First-principles data

We ran rev-vdW-DF2 on the reaction Hf(N(CH3)2)4(NH3)* → Hf(N(CH3)2)3(NH3)* + N(CH3)2* on Hf/N-terminated HfN(100) and found that its d(Hf–N) at the transition state for the bond being cleaved is 3.75 angstrom, its ν‡ (magnitude of the imaginary frequency, fixed slab) is 152 cm⁻¹, its net Bader charge of the adsorbate at the transition state is -0.81 e and its ΔE_ZPE‡ for the forward reaction is -0.10 eV.